Calculations on WS3 (tungsten sulfide) [Im-3] with DFT-r2SCAN yield a volume of 19.1 Å³ per atom.